Calculations on Cd2Mn2SSe3 (space group P1) (+2.4% uniaxial strain along [001], other dimensions held) with r2SCAN yield a directional harmonic mean hole mass ⟨1/mh*⟩⁻¹ of 0.682 m0, a maximum local spin moment of 4.411 Bohr magnetons, an E_strain of 3.441 meV atom⁻¹ and a σ (uniaxial, tension positive) of 1.756 GPa. With r2SCAN, we obtain for O5 V2 (space group #55) (in the Ta₂O₅ lattice) (remark: doubtful) a directional harmonic mean hole mass ⟨1/mh*⟩⁻¹ of 5.570 m0. With r2SCAN+SOC, we obtain for Hf3TiS8 (space group R-3m) a directional harmonic mean hole mass ⟨1/mh*⟩⁻¹ of 0.340 m0. With PBEsol, we obtain for As2 K1 Mg4 P1 (space group #123) (2 GPa) a directional harmonic mean hole mass ⟨1/mh*⟩⁻¹ of 0.519 m0.